Task: estimate the r2SCAN on HSE06 geometries result for a pair made of a substitutional Ga impurity at the Al site and a substitutional Zn impurity at the Al site in aluminium nitride (charge 0, spin 1/2, about Cs symmetry, nucleus: N with 2 Al at 1.85 Å, 1 Ga at 1.95 Å and 1 Zn at 1.96 Å, 3.23 Å from the atom with the most spin).
Answer: CQ(¹⁴N) 1.59 MHz and spin density integrated over the atom's Voronoi cell 0.084 electrons

Task: estimate the rev-vdW-DF2 result for atomic Cl adsorbed on Co/Si-terminated CoSi(100) precovered with 1.9 (Cp) per nm² (1.56 nm² cell) (remark: this method missed its lab check on clean surfaces; the clean surface's cell may differ in width).
Answer: E_ads − E_ads(clean surface), positive if weaker -0.07 eV

Q: What does PBEsol ΔSCF on HSE06 geometries give for an O atom (bonded to 1 Ga at 1.89 Å and 3 Zn at 1.91 to 2.08 Å; 2.9 Å from the defect's centre; 3.8 Å into the amorphous InGaZn4O7 from the interface) at an O vacancy (charge 0; 1.0 Å into the amorphous InGaZn4O7 from the interface) in a stack of a-Al2O3/a-InGaZn4O7 stack (remark: atoms' shifts narrowly missed their lab check; one small model of the interface; includes a wider rearrangement of the stack; atoms move off their sites)?
A: The O 1s XPS peak shift toward higher binding energy from the average position inside the amorphous InGaZn4O7 before the defect is introduced is 0.47 eV, the ΔE_init(O 1s) relative to the mean binding energy inside defect-free a-InGaZn4O7 is 0.33 eV and the total minus initial-state O 1s BE shift, both measured from the mean line inside the amorphous InGaZn4O7 with the defect absent is 0.14 eV.

Task: estimate the r2SCAN+rVV10 result for a (111)-oriented rock-salt SrO/BaO superlattice (2 + 2 cation planes per period, cell relaxed to zero stress, R-3m) (remark: not checked against measurements).
Answer: effective number of nearest neighbors around Ba 6, Δr_max(Ba) from the ideal site 0.10 angstrom and Δr_max(O) from the ideal site 0.20 angstrom

Q: What does HSE06-D3(BJ)//r2SCAN+rVV10 give for the reaction O-H* + Sn(OMe)4 → O-Sn(OMe)3* + MeOH (first ligand exchange) on hydroxyl-covered β-Ga2O3(010) surface bearing 5.8 terminal and 5.8 bridging OH groups nm⁻² (1.37 nm² supercell) (remark: r2SCAN+rVV10 missed its lab check on barriers; a higher saddle may lie on the way; other bonds change too)?
A: The energy barrier measured from the adsorbed state is 1.47 eV.

Q: What does optB88-vdW//rev-vdW-DF2 give for hydrogen loss from adsorbed HCOOH (HCOOH* → COOH* + H*) on the Ir(211) slab carrying 1.6 preadsorbed C5H4Me groups per nm² (supercell area of 1.82 nm²) (remark: not checked against measurements)?
A: The reaction energy with each species adsorbed separately is -0.97 eV.

Task: estimate the hybrid DFT (HSE06) result for F interstitial in 1:1:4 (In:Ga:Zn) amorphous In-Ga-Zn oxide (remark: a learned potential made the glass; not checked against measurements; a lower hop is often missed; one hop doesn't show how mobile it is).
Answer: standard deviation across sites of the lowest single-hop activation energy of F, charge -1 0.33 eV

Task: estimate the HISS result for F on O's site in amorphous Ga-Zn oxide (Ga:Zn = 2:1) (at an O site originally bonded to Ga at 1.82 Å, Ga at 1.95 Å, Zn at 1.98 Å, Fermi level at the conduction band minimum, against ½F2 and ½O2) (remark: a learned potential made the glass; not checked against measurements; one site in one model; includes a lasting rearrangement of the glass).
Answer: formation energy in charge state -1 -0.06 eV

Task: estimate the r2SCAN+rVV10 result for rock-salt Al0.67Sc0.33N co-doped with 8.33 at.% Zn and 8.33 at.% Hf (cation basis) (zero external stress, random alloy modelled by one Al24Sc16Hf4Zn4N48 SQS) (remark: the same calculation in HSE06 missed its lab check).
Answer: calculated bandgap energy (counting any defect levels) 0.72 eV

Q: What does DFT (LDA) give for SrZrO3 (perovskite, 8 f.u.) with 1 In-for-Zr and 1 Ta-for-Zr substitutions (lowest-energy config. found, stress = 0, SG P-1, pseudocubic a ≤ b ≤ c) (remark: the same calculation in PBEsol on the r2SCAN+rVV10 structure missed its lab check)?
A: The a-axis high-frequency permittivity ε∞ is 4.62, the ε^∞_bb is 4.65 and the ε∞ along c is 4.66.

Q: What does r2SCAN ΔSCF on r2SCAN+rVV10 geometries give for a Cl atom (bonded to Zr, and to Ga of the surface; one of 2 alike) of intact adsorbed ZrCl4 on bare GaAs (110) substrate (surface coverage 0.74 nm⁻²) (remark: not checked against measurements)?
A: The ΔBE(Cl 2p3/2) vs. Cl bonded to Zr in ZrCl4(g) is -2.15 eV, the initial-state term of ΔEB(Cl 2p3/2) relative to Cl attached to Zr in ZrCl4 gas is -0.18 eV and the final-state term of ΔBE(Cl 2p3/2) vs. gas-phase ZrCl4 (reference Cl bonded to Zr) is -1.97 eV.

Q: What does r2SCAN+rVV10 give for a threefold-coordinated Ge with two Si and one Ge neighbours and an unpaired dangling bond, near SiO2 on relaxed Si0.75Ge0.25(001) (0.9 Å into the Si0.75Ge0.25 from interface 1, total charge 0, reaction: Ge• + HCl → Ge-Cl + H) (remark: one path at one site in one model; the released atom ends up bonded, not free; an end point may not be fully relaxed; the path dips below its end; the products have a lower arrangement; not checked against measurements)?
A: The relative energy of the final state (zero: separated neutral dangling bond and HCl gas molecule) is 0.29 eV.

Task: estimate the DFT (r2SCAN) result for an O atom (bonded to 2 In and 1 Ga; 3.16 Å from the defect) at interstitial H (charge -1; as H on metal; nearest metals In at 1.8 Å, In at 2.3 Å, Ga at 2.4 Å, Ga at 2.6 Å and Ga at 2.9 Å) in amorphous In-Ga oxide (In:Ga = 3:1) (remark: such values missed their lab check; a learned potential made the glass; it may ionize in a larger cell; usually not the lowest form at this charge).
Answer: ¹⁷O quadrupole coupling constant (C_Q) 4.71 MHz and electric field gradient asymmetry parameter 0.65

Task: estimate the r2SCAN+rVV10 result for wurtzite AlN with Li on 16.7% of the cation sites and P on 16.7% of the cation sites (stress-free, one quasi-random Al32Li8P8N48 cell, lowest unconstrained path found for polarization reversal in 48 formula units) (remark: not checked against measurements; the saddle is unconfirmed; may be too low).
Answer: ferroelectric switching energy barrier 46.7 meV per formula unit

Q: What does transition-state theory on rev-vdW-DF2//r2SCAN+rVV10 give for the reaction O-Fe(C5H5)* + N2H4 → O-Fe(NHNH2)* + CpH (co-reactant's ligand exchange; following O-H* + FeCp2 → O-Fe(C5H5)* + CpH; the grafted Fe is bonded to one O and one OH of the surface) on alpha-cristobalite SiO2 (101) surface, single silanol coverage 4.9 /nm² (1.63 nm² supercell) (remark: r2SCAN+rVV10 missed its lab check on barriers; a lower path may exist; the products lie above the transition state)?
A: The log10 of the gas-surface reaction rate in s⁻¹ per free site at a reactant gas pressure of 1 Torr and 200 °C is -1.3, the log10 of the gas-surface reaction rate in s⁻¹ per free site at a reactant gas pressure of 1 Torr and 300 °C is -0.9, the log10 of the gas-surface reaction rate in s⁻¹ per free site at a reactant gas pressure of 1 Torr and 400 °C is -0.6, the log₁₀ of the first-order rate constant for reaction from the adsorbed state, in s⁻¹, at 100 °C is -3.4, the log₁₀ of the first-order rate constant for reaction from the adsorbed state, in s⁻¹, at 200 °C is -0.1 and the log₁₀ of the first-order rate constant for reaction from the adsorbed state, in s⁻¹, at 300 °C is 2.1.

Q: What does r2SCAN with half a core hole give for an O atom (neighbours Ga at 1.82 Å (which has 4 O), Ga at 1.83 Å (4 O), In at 2.32 Å (6 O)) in amorphous In-Ga-Zn oxide (In:Ga:Zn = 2:3:1) (defect-free, quenched sample 5, 1 eV broadening, energy scale calibrated to ZnO's measured peak) (remark: not checked against measurements; a learned potential made the glass)?
A: The maximum cross-section σ_max of the 1st of 3 O K-edge absorption peaks is 1.02 Mb, the O K-edge absorption cross section at the 2nd of 3 peaks is 1.03 Mb and the absolute height of the 3rd of 3 oxygen K-edge absorption peaks is 1.26 Mb.

Q: What does PBEsol on HSE06 geometries give for Ta at an interstitial site in 4H-carborundum (P6_3mc, no. 186) (4H polytype, charge +2, spin 1/2, about Cs symmetry, nucleus: Si with 4 C at 1.84 to 2.01 Å and 1 Ta at 2.51 Å, 2.51 Å from the atom with the most spin, mean of 2 alike) (remark: the isotropic part lacks core polarization)?
A: The Fermi-contact hyperfine coupling a for silicon-29 is 6.39 MHz and the ²⁹Si anisotropic HFCC A_aniso (A∥ = A_iso + 2A_aniso) is -1.41 MHz.

Task: estimate the ωB97X-D3(BJ) result for the gas-phase protolysis transition state [RuCl4···(CH3)3CNH2]‡ leading to Ru((CH3)3CNH)Cl3 + HCl (singlet pathway).
Answer: Ru···Cl separation in the bond undergoing cleavage 2.59 angstrom, breaking-bond Ru-Cl MBO 0.46, H···N separation in the bond undergoing cleavage 1.68 angstrom, breaking-bond H-N MBO 0.10, length of the developing ruthenium–nitrogen bond 1.93 angstrom and Mayer bond order between the bond-forming Ru and N atoms 0.95

Task: estimate the DFT-PBEsol result for a single Cl adatom on bare β-Si3N4(0001) (remark: not checked against measurements; the adatom is metastable, as it's lower once it enters or rearranges the surface; the surface is metastable, as it has a lower form).
Answer: adatom adsorption energy E_ads (gas-phase atom as zero, negative if bound) -3.291 eV

Task: estimate the r2SCAN with half a core hole result for an O atom (neighbours Ga at 2.02 Å (which has 5 O), In at 2.07 Å (5 O), In at 2.11 Å (5 O), Ga at 2.20 Å (5 O); 2.73 Å from the defect) at an O vacancy (charge 0; the missing O was bonded to 2 In and 2 Ga; nearest metals Ga at 1.5 Å, In at 1.9 Å, In at 2.3 Å, Ga at 2.5 Å and Ga at 3.4 Å) in amorphous InGaO_x (In/Ga = 1/2) (1 eV broadening applied, energy calibrant: measured ZnO peak) (remark: such values missed their lab check; a learned potential made the glass).
Answer: oxygen K-edge XAS onset (0.25 Mb cross-section threshold) 531.34 eV, O K-edge XAS intensity-weighted average energy (IWAE, 528–548 eV) 539.12 eV, photon energy of the 1st of 3 absorption maxima at the oxygen K edge 532.8 eV, energy of the 2nd of 3 peaks in the O K-edge XANES 534.8 eV and oxygen K-edge NEXAFS peak position (3rd peak out of 3) 540.9 eV

Q: What does RPBE on rescaled rev-vdW-DF2 geometries give for O out-diffusion at Sc-terminated ScSi(010) (c shortest, b longest, most weakly held atom of an adsorbed O layer, 10.3 atoms per nm² (6 per cell), remainder left on the surface, deeper minimum (2.15–4.3 Å) to shallower minimum (≤ 2.15 Å), both lowest-energy sites) (remark: not checked against measurements; a whole plane shifted sideways, so it may depend on the slab's size; the saddle leads to a state with a displaced host atom)?
A: The overall classical barrier height (ZPE excluded) is 0.62 eV.

Q: What does harmonic transition-state theory on r2SCAN+rVV10//rev-vdW-DF2 give for the elementary step SiH4(ads) + I(ads) → SiH3(ads) + HI(ads) on Si-terminated NbSi2(10-12) at a precoverage of 5.2 I nm⁻² (supercell area of 1.53 nm²) (remark: the same calculation in rev-vdW-DF2 missed its lab check on clean surfaces' barriers; the layer rearranges into a higher form than its reference, and a lower one may exist; an adsorbed state may be short-lived; the barrier may be too high, as the path starts above the reactants' lowest state)?
A: The log₁₀(k_−1/s⁻¹), reverse step, per site with θ = 1 for each reacting adsorbate, T = 300 °C is -3.7.

Q: What does harmonic transition-state theory on optB88-vdW//rev-vdW-DF2 give for the surface reaction Si3H8(ad) → SiH3SiH2(ad) + SiH3(ad) on Si-terminated TaSi2(10-12) after deposition of 11.8 Si atoms/nm² (supercell area of 1.53 nm²) (remark: the same calculation in rev-vdW-DF2 missed its lab check on clean surfaces' barriers)?
A: The log10 k_fwd (s⁻¹) at 200 °C is -0.3, the log10 k_fwd (s⁻¹) at 300 °C is 1.8, the log10 k_fwd (s⁻¹) at 400 °C is 3.3, the log₁₀(k_−1/s⁻¹), reverse step, per site with θ = 1 for each reacting adsorbate, T = 300 °C is -9.3 and the log10 of the probability of reaction per surface impingement from the gas at 300 °C is -8.4.

Q: What does transition-state theory on RPBE//r2SCAN+rVV10 give for the reaction NMe2* + H* → HNMe2 (ligand's removal by adsorbed hydrogen; following HNMe2 → NMe2* + H*) on unpassivated Ta(110) surface (1.23 nm² supercell) (remark: not checked against measurements)?
A: The log10 k (k in s⁻¹) at 100 °C is -6.3, the log10 k (k in s⁻¹) at 200 °C is -2.0, the log10 k (k in s⁻¹) at 300 °C is 0.8 and the log10 k (k in s⁻¹) at 400 °C is 2.8.

Q: What does r2SCAN on HSE06 geometries give for a pair made of a substitutional C impurity at the N site and a vacant N site in boron nitride (F-43m, no. 216) (charge -1, spin 1/2, about Cs symmetry, nucleus: C with 4 B at 1.56 to 1.59 Å, part of the defect, 3.86 Å from the atom with the most spin)?
A: The spin density integrated over the atom's Voronoi cell is -0.002 electrons.

Task: estimate the HSE06 on r2SCAN geometries result for a lattice Mg atom given an initial recoil energy in magnesium monoxide (Fm-3m, no. 225) (primary knock-on atom with 6 bonds to O, initial kinetic energy 74 eV, directed along [-1 -0.88 -0.23], 42° from head-on with a bonded neighbor, aimed 0.6 Å wide of the Mg atom 2.9 Å ahead, one 184-atom simulation at 0 K) (remark: not checked against measurements; may depend on the cell's size, as an interstitial ended nearer an image of its vacancy).
Answer: stored energy E_stored of the displacement damage after structural relaxation 9.79 eV

Task: estimate the r2SCAN+rVV10 result for the band of the skeletal bend at Mo bonded to Cl, Ge and two O (one mode per cell) at the reacting site after the step Ge-H* + MoO2Cl2 → Ge-MoO2Cl* + HCl on hydrogen-terminated germanium (111) with one hydrogen atom on every surface atom (1.2 nm² surface cell) (remark: the product may have lower forms).
Answer: harmonic normal-mode frequency 328 cm^-1 and harmonic wavenumber with deuterium substituted for hydrogen 328 cm^-1

Q: What does r2SCAN with half a core hole give for an O atom (neighbours Ga at 1.84 Å (which has 4 O), Zn at 1.92 Å (4 O), In at 2.20 Å (6 O)) in a-In–Ga–Zn–O with cation ratio In:Ga:Zn = 2:2:1 (quenched sample no. 7, free of defects, convolved with a 1 eV broadening function, energies calibrated on the observed peak of ZnO) (remark: not checked against measurements; a learned potential made the glass)?
A: The maximum cross-section σ_max of the 1st of 4 O K-edge absorption peaks is 0.94 Mb, the O K-edge absorption cross section at the 2nd of 4 peaks is 0.98 Mb, the absolute height of the 3rd of 4 oxygen K-edge absorption peaks is 0.90 Mb and the O K-edge XAS peak cross-section (peak 4 of 4) is 0.60 Mb.

Task: estimate the ωB97M-V//ωB97X-D3(BJ) result for the gas-phase silylation Sc(N(CH3)2)3 + SiH4 → Sc(N(CH3)2)2(SiH3) + HN(CH3)2 (remark: not checked against measurements).
Answer: ΔH_rxn at 298 K 92.7 kJ/mol, reaction Gibbs energy ΔrG at 100 °C and 1 bar 76.4 kJ/mol, reaction Gibbs energy ΔrG at 200 °C and 1 bar 72.0 kJ/mol, reaction Gibbs energy ΔrG at 300 °C and 1 bar 67.6 kJ/mol and reaction Gibbs energy ΔrG at 400 °C and 1 bar 63.2 kJ/mol

Q: What does PBEsol ΔSCF on r2SCAN geometries give for F on N's site next to Zn on Ga's site in wurtzite GaN (P63mc) (charge +1, atom: F with 3 Ga at 2.12 to 2.18 Å and 1 Zn at 2.43 Å, part of the defect) (remark: such values missed their lab check, which had only other elements)?
A: The F 1s core-level shift with respect to F_N in the +2 charge state is -0.47 eV.

Task: estimate the harmonic transition-state theory on rev-vdW-DF2 result for the bond-breaking step CH3CH(CH3)OH* → CH3CH(CH3)O* + H* on chlorine-precovered molybdenum (110), 8.0 Cl nm⁻² (supercell area of 1.12 nm²) (remark: this method missed its lab check on clean surfaces' barriers; any barrier to entering the layer is left out; may be too fast, as any rise to the separated fragments isn't counted).
Answer: log10 of the reactive sticking probability at 300 °C, assuming no blocking by the layer -5.8

Q: What does ωB97M-V/SMD//B3LYP-D4 give for OH⁻ attack on a SnF3-OSn(OH)3 cluster representing SnO2 with Sn–O bond rupture in aqueous medium (hydrolytic pathway, 1 M etchant, 3 added explicit waters) (remark: this method missed its lab check; the metal has fewer neighbors than in many solids, so may react far more easily than its film; the metal may hold too few waters; ωB97M-V's barriers on metals are below measured ones; forms with a further bridge, which can be much lower, were left out)?
A: The overall free-energy barrier ΔG‡ (25 °C, largest climb from the reactants or any earlier minimum) is 69.5 kJ/mol and the log10 of the per-bond transition state theory rate in s⁻¹ at 25 °C in 1 M etchant is 0.6.